First-principles data

| Formula | Space group | Method | Average volume per atom [Å3/atom] |
|---|---|---|---|
| Au3Ag2 | P4/mmm, No. 123 | PBE | 18 |